Relaxed structures from a DFT study of NH3 adsorbed on Mo(321) precovered with 10.8 F per nm²

They can include metastable forms and reference structures, such as a clean host or a free molecule. Learned potentials proposed many of the starting structures, and made any amorphous part.

A slab (F12H3Mo66N), relaxed in rev-vdW-DF2 with the first 30 atoms held:
82
Lattice="9.9571 0 0 -1.9914 11.1768 0 0 0 25" pbc="T T F"
Mo 0 0 6
Mo 7.966 1.863 6
Mo 5.974 3.726 6
Mo 3.983 5.588 6
Mo 1.991 7.451 6
Mo 0 9.314 6
Mo 2.987 0.532 6.841
Mo 0.996 2.395 6.841
Mo 8.961 4.258 6.841
Mo 6.97 6.121 6.841
Mo 4.978 7.983 6.841
Mo 2.987 9.846 6.841
Mo 5.974 1.065 7.683
Mo 3.983 2.927 7.683
Mo 1.991 4.79 7.683
Mo 0 6.653 7.683
Mo 7.966 8.516 7.683
Mo 5.974 10.379 7.683
Mo 8.961 1.597 8.525
Mo 6.97 3.46 8.525
Mo 4.978 5.322 8.525
Mo 2.987 7.185 8.525
Mo 0.996 9.048 8.525
Mo -0.996 10.911 8.525
Mo 3.983 0.266 9.366
Mo 1.991 2.129 9.366
Mo 0 3.992 9.366
Mo 7.966 5.854 9.366
Mo 5.974 7.717 9.366
Mo 3.983 9.58 9.366
Mo 6.997 0.808 10.2
Mo 4.997 2.68 10.207
Mo 3.01 4.545 10.209
Mo 1.019 6.399 10.206
Mo -0.974 8.261 10.215
Mo 6.997 10.121 10.226
Mo 0.044 1.311 11.1
Mo 8.013 3.17 11.081
Mo 6.01 5.044 11.072
Mo 4.036 6.9 11.095
Mo 2.037 8.757 11.095
Mo 0.047 10.622 11.091
Mo 4.997 0.006 11.842
Mo 2.99 1.888 11.839
Mo 1.001 3.736 11.853
Mo -0.99 5.609 11.871
Mo 6.994 7.442 11.891
Mo 5.003 9.336 11.851
Mo 5.935 2.283 12.679
Mo 3.961 4.132 12.746
Mo 1.959 5.997 12.748
Mo -0.02 7.881 12.722
Mo 7.951 9.711 12.74
Mo 7.918 0.45 12.754
Mo 1.045 1.171 13.529
Mo 8.949 3.017 13.511
Mo 6.991 4.791 13.514
Mo 5.01 6.761 13.54
Mo 3.028 8.612 13.529
Mo 1.024 10.501 13.518
Mo 0.072 5.31 14.321
Mo 4.007 1.544 14.359
Mo 2.003 3.381 14.367
Mo 7.879 7.083 14.437
Mo 5.973 8.99 14.371
Mo 3.977 10.851 14.364
F 9.052 1.224 14.634
F 1.111 8.724 14.634
F 5.06 4.986 14.693
F 3.077 6.842 14.677
F -0.897 10.574 14.656
F 7.607 3.522 15.134
F -0.432 6.681 15.761
F 5.191 0.825 15.904
F 3.214 2.681 15.905
F 1.177 4.504 15.9
F 7.333 8.569 15.854
F 5.171 10.141 15.9
N 7.121 6.004 16.39
H 7.522 5.07 16.529
H 6.106 5.907 16.484
H 7.459 6.622 17.134

A slab (F12H3Mo66N), relaxed in rev-vdW-DF2 with the first 30 atoms held:
82
Lattice="9.9571 0 0 -1.9914 11.1768 0 0 0 25" pbc="T T F"
Mo 0 0 6
Mo 7.966 1.863 6
Mo 5.974 3.726 6
Mo 3.983 5.588 6
Mo 1.991 7.451 6
Mo 0 9.314 6
Mo 2.987 0.532 6.841
Mo 0.996 2.395 6.841
Mo 8.961 4.258 6.841
Mo 6.97 6.121 6.841
Mo 4.978 7.983 6.841
Mo 2.987 9.846 6.841
Mo 5.974 1.065 7.683
Mo 3.983 2.927 7.683
Mo 1.991 4.79 7.683
Mo 0 6.653 7.683
Mo 7.966 8.516 7.683
Mo 5.974 10.379 7.683
Mo 8.961 1.597 8.525
Mo 6.97 3.46 8.525
Mo 4.978 5.322 8.525
Mo 2.987 7.185 8.525
Mo 0.996 9.048 8.525
Mo -0.996 10.911 8.525
Mo 3.983 0.266 9.366
Mo 1.991 2.129 9.366
Mo 0 3.992 9.366
Mo 7.966 5.854 9.366
Mo 5.974 7.717 9.366
Mo 3.983 9.58 9.366
Mo 6.99 0.809 10.199
Mo 4.996 2.676 10.193
Mo 3.009 4.539 10.217
Mo 1.019 6.391 10.217
Mo -0.971 8.257 10.213
Mo 6.997 10.129 10.21
Mo 8.018 3.159 11.046
Mo 0.043 1.314 11.103
Mo 6.02 5.034 11.066
Mo 4.032 6.9 11.096
Mo 2.035 8.761 11.1
Mo 0.04 10.632 11.109
Mo 4.989 0.005 11.835
Mo 4.995 9.333 11.844
Mo 2.991 1.887 11.867
Mo 1.006 3.708 11.902
Mo -0.973 5.592 11.854
Mo 6.991 7.458 11.857
Mo 7.911 0.434 12.73
Mo 5.96 2.297 12.7
Mo 3.991 4.155 12.729
Mo 1.978 5.994 12.745
Mo 7.946 9.717 12.741
Mo -0.032 7.862 12.755
Mo 6.971 4.783 13.425
Mo 5.013 6.778 13.542
Mo 3.03 8.6 13.527
Mo 1.033 10.487 13.528
Mo 8.913 3.072 13.601
Mo 1.137 1.157 13.662
Mo 4.093 1.6 14.347
Mo 1.995 3.423 14.374
Mo -0.004 5.277 14.351
Mo 7.954 7.144 14.356
Mo 5.978 8.977 14.363
Mo 3.976 10.85 14.359
F 8.979 1.108 14.506
F -0.934 10.463 14.645
F 5.181 5.032 14.707
F 3.064 6.827 14.663
F 1.108 8.706 14.659
F 1.182 1.836 15.659
F 3.54 2.964 15.77
F 5.292 0.891 15.902
N 8.5 3.184 15.93
F 1.222 4.636 15.892
F -0.906 6.306 15.918
F 7.202 8.3 15.898
F 5.21 10.165 15.883
H 7.686 2.584 16.105
H 9.324 2.722 16.343
H 8.345 4.063 16.436

A slab (F12H3Mo66N), relaxed in rev-vdW-DF2 with the first 30 atoms held:
82
Lattice="9.9571 0 0 -1.9914 11.1768 0 0 0 25" pbc="T T F"
Mo 0 0 6
Mo 7.966 1.863 6
Mo 5.974 3.726 6
Mo 3.983 5.588 6
Mo 1.991 7.451 6
Mo 0 9.314 6
Mo 2.987 0.532 6.841
Mo 0.996 2.395 6.841
Mo 8.961 4.258 6.841
Mo 6.97 6.121 6.841
Mo 4.978 7.983 6.841
Mo 2.987 9.846 6.841
Mo 5.974 1.065 7.683
Mo 3.983 2.927 7.683
Mo 1.991 4.79 7.683
Mo 0 6.653 7.683
Mo 7.966 8.516 7.683
Mo 5.974 10.379 7.683
Mo 8.961 1.597 8.525
Mo 6.97 3.46 8.525
Mo 4.978 5.322 8.525
Mo 2.987 7.185 8.525
Mo 0.996 9.048 8.525
Mo -0.996 10.911 8.525
Mo 3.983 0.266 9.366
Mo 1.991 2.129 9.366
Mo 0 3.992 9.366
Mo 7.966 5.854 9.366
Mo 5.974 7.717 9.366
Mo 3.983 9.58 9.366
Mo 6.991 0.811 10.207
Mo 5 2.676 10.216
Mo 3.011 4.539 10.209
Mo 1.018 6.404 10.22
Mo -0.967 8.261 10.218
Mo 6.999 10.122 10.21
Mo 0.05 1.309 11.081
Mo 8.01 3.171 11.085
Mo 6.018 5.04 11.098
Mo 4.025 6.898 11.077
Mo 2.027 8.771 11.075
Mo 0.054 10.627 11.097
Mo 3.01 1.894 11.844
Mo 4.996 9.332 11.842
Mo 4.998 0.007 11.864
Mo 1.006 3.739 11.862
Mo -0.978 5.604 11.879
Mo 6.979 7.455 11.859
Mo 7.936 0.421 12.73
Mo 5.938 2.278 12.735
Mo 1.975 6.012 12.714
Mo 7.936 9.719 12.745
Mo 3.948 4.172 12.76
Mo -0.014 7.855 12.766
Mo 1.028 1.147 13.525
Mo 8.938 3.003 13.482
Mo 7.018 4.871 13.512
Mo 4.969 6.758 13.501
Mo 3.041 8.561 13.51
Mo 1.056 10.5 13.537
Mo 6.009 9.011 14.324
Mo 3.983 1.547 14.372
Mo 1.904 3.308 14.366
Mo 0.034 5.315 14.427
Mo 7.987 7.104 14.367
Mo 3.999 10.891 14.362
F 9.077 1.243 14.647
F 5.044 4.971 14.638
F 7.068 3.122 14.681
F 1.171 8.782 14.739
F -0.894 10.552 14.654
F 3.843 7.451 15.222
H 2.442 6.41 15.81
F 5.226 0.876 15.894
F 3.183 2.712 15.897
F 0.668 3.837 15.934
F 7.189 8.281 15.87
F 5.211 10.164 15.861
F 8.841 6.178 15.996
N 1.438 6.269 15.979
H 1.054 7.189 16.213
H 1.327 5.659 16.797

A slab (F12H3Mo66N), relaxed in rev-vdW-DF2 with the first 30 atoms held:
82
Lattice="9.9571 0 0 -1.9914 11.1768 0 0 0 25" pbc="T T F"
Mo 0 0 6
Mo 7.966 1.863 6
Mo 5.974 3.726 6
Mo 3.983 5.588 6
Mo 1.991 7.451 6
Mo 0 9.314 6
Mo 2.987 0.532 6.841
Mo 0.996 2.395 6.841
Mo 8.961 4.258 6.841
Mo 6.97 6.121 6.841
Mo 4.978 7.983 6.841
Mo 2.987 9.846 6.841
Mo 5.974 1.065 7.683
Mo 3.983 2.927 7.683
Mo 1.991 4.79 7.683
Mo 0 6.653 7.683
Mo 7.966 8.516 7.683
Mo 5.974 10.379 7.683
Mo 8.961 1.597 8.525
Mo 6.97 3.46 8.525
Mo 4.978 5.322 8.525
Mo 2.987 7.185 8.525
Mo 0.996 9.048 8.525
Mo -0.996 10.911 8.525
Mo 3.983 0.266 9.366
Mo 1.991 2.129 9.366
Mo 0 3.992 9.366
Mo 7.966 5.854 9.366
Mo 5.974 7.717 9.366
Mo 3.983 9.58 9.366
Mo 6.991 0.811 10.209
Mo 5 2.676 10.217
Mo 3.012 4.538 10.212
Mo 1.022 6.404 10.213
Mo -0.97 8.265 10.213
Mo 6.998 10.123 10.209
Mo 0.052 1.31 11.082
Mo 8.013 3.173 11.084
Mo 6.019 5.04 11.096
Mo 4.023 6.904 11.08
Mo 2.027 8.775 11.077
Mo 0.052 10.635 11.091
Mo 3.011 1.886 11.848
Mo 4.993 9.332 11.85
Mo 5 0.006 11.864
Mo 1.009 3.745 11.865
Mo -0.978 5.601 11.875
Mo 6.973 7.457 11.854
Mo 7.94 0.427 12.735
Mo 5.94 2.283 12.732
Mo 1.971 6.039 12.717
Mo -0.025 7.86 12.721
Mo 7.94 9.723 12.747
Mo 3.947 4.176 12.76
Mo 1.039 1.148 13.529
Mo 8.945 3.004 13.481
Mo 7.024 4.873 13.511
Mo 4.982 6.759 13.496
Mo 3.017 8.559 13.529
Mo 1.071 10.481 13.56
Mo 6.026 9.017 14.32
Mo 3.99 1.551 14.374
Mo 1.913 3.313 14.366
Mo 0.046 5.335 14.425
Mo 8.001 7.115 14.36
Mo 4.014 10.9 14.354
F 5.049 4.972 14.634
F 9.088 1.249 14.652
F 7.082 3.133 14.686
F -0.873 10.554 14.658
F 1.452 9.003 15.005
F 3.876 7.449 15.21
H 2.461 6.327 15.844
F 5.238 0.882 15.889
F 3.205 2.725 15.893
F 0.702 3.875 15.936
F 7.192 8.273 15.87
F 5.227 10.173 15.853
F 8.851 6.193 15.993
N 1.442 6.314 15.966
H 1.165 7.295 16.087
H 1.224 5.804 16.828

A slab (F12H3Mo66N), relaxed in rev-vdW-DF2 with the first 30 atoms held:
82
Lattice="9.9571 0 0 -1.9914 11.1768 0 0 0 25" pbc="T T F"
Mo 0 0 6
Mo 7.966 1.863 6
Mo 5.974 3.726 6
Mo 3.983 5.588 6
Mo 1.991 7.451 6
Mo 0 9.314 6
Mo 2.987 0.532 6.841
Mo 0.996 2.395 6.841
Mo 8.961 4.258 6.841
Mo 6.97 6.121 6.841
Mo 4.978 7.983 6.841
Mo 2.987 9.846 6.841
Mo 5.974 1.065 7.683
Mo 3.983 2.927 7.683
Mo 1.991 4.79 7.683
Mo 0 6.653 7.683
Mo 7.966 8.516 7.683
Mo 5.974 10.379 7.683
Mo 8.961 1.597 8.525
Mo 6.97 3.46 8.525
Mo 4.978 5.322 8.525
Mo 2.987 7.185 8.525
Mo 0.996 9.048 8.525
Mo -0.996 10.911 8.525
Mo 3.983 0.266 9.366
Mo 1.991 2.129 9.366
Mo 0 3.992 9.366
Mo 7.966 5.854 9.366
Mo 5.974 7.717 9.366
Mo 3.983 9.58 9.366
Mo 6.994 0.805 10.213
Mo 5.001 2.677 10.208
Mo 3.013 4.542 10.211
Mo 1.017 6.399 10.2
Mo -0.975 8.263 10.208
Mo 6.992 10.124 10.211
Mo 0.048 1.307 11.088
Mo 8.009 3.166 11.09
Mo 6.013 5.044 11.109
Mo 4.037 6.891 11.098
Mo 2.045 8.753 11.09
Mo 0.055 10.619 11.088
Mo 5.001 0.018 11.849
Mo 3.007 1.875 11.844
Mo 1.009 3.737 11.841
Mo -0.984 5.601 11.845
Mo 6.978 7.465 11.868
Mo 5.002 9.313 11.873
Mo 7.94 0.406 12.743
Mo 5.951 2.267 12.74
Mo 3.954 4.127 12.738
Mo 1.947 5.988 12.721
Mo -0.021 7.859 12.727
Mo 7.961 9.733 12.72
Mo 1.03 1.171 13.523
Mo 8.985 3.022 13.515
Mo 7.018 4.892 13.523
Mo 3.002 8.617 13.498
Mo 1.025 10.479 13.518
Mo 5.087 6.803 13.712
Mo 3.985 1.523 14.367
Mo 1.992 3.375 14.358
Mo -0.003 5.241 14.363
Mo 8.016 7.138 14.361
Mo 6.026 9.027 14.364
Mo 3.977 10.842 14.367
F 5.018 4.861 14.623
F 2.919 6.779 14.565
F 9.046 1.245 14.656
F 7.06 3.118 14.67
F 1.083 8.718 14.678
F -0.905 10.57 14.653
F 5.176 0.804 15.909
F 3.212 2.698 15.9
F 1.229 4.556 15.89
F -0.762 6.41 15.906
F 7.344 8.394 15.886
F 5.172 10.115 15.92
N 4.925 7.029 16.15
H 4.549 6.101 16.377
H 4.247 7.722 16.484
H 5.79 7.168 16.684
